We ran HSE on interstitial P in zinc-blende AlAs in F-43m (remark: the guest may have taken a host atom's site) and found that its nearest-neighbor P-Al distance (charge state +3) is 2.42 Å.